Calculated properties

PBEsol predicts that a (010)-oriented monoclinic ordered Zr0.5Ti0.5S2 surface [#11] (3.7 Å film) has a conduction band minimum below the vacuum level of 4.80 eV.

rSCAN predicts that a (0001) surface slab of silicon dioxide (SiO2) (about 7 Å thick) has a conduction band minimum below the vacuum level of 4.74 eV.

SCAN gives a (110) surface slab of aluminum antimonide (AlSb) (about 9 Å thick, with P for the outermost Sb) a conduction band minimum below the vacuum level of 4.24 eV.

PBEsol gives the (11-20) facet of rhombohedral AgCuBr2 (silver copper bromide) [#160] (8.4 Å film) a conduction band minimum below the vacuum level of 4.32 eV.

HSE06@PBE predicts that the (100) surface of In2O3 [Pbcn] (15.9 Å film) has a conduction band minimum below the vacuum level of 4.67 eV. As measured, In2O3 (Ia-3) has an electron affinity of 4.5 eV.

PW91 predicts that a (11-20)-oriented wurtzite cadmium sulphide surface [#186] (4.2 Å film) has a conduction band minimum below the vacuum level of 3.75 eV. In the lab, CdS (P63mc) shows an electron affinity of 4.5 eV.

HSE06 predicts that a (11-20)-oriented trigonal As1 Ga1 In3 N3 surface [#156] (7.1 Å film) has a conduction band minimum below the vacuum level of 4.39 eV.

LDA gives the (001) facet of galena (lead(II) sulfide) [#225] (5.9 Å film) a conduction band minimum below the vacuum level of 3.15 eV. In experiments on PbS (Fm-3m), the electron affinity is 4.6 eV (300 K).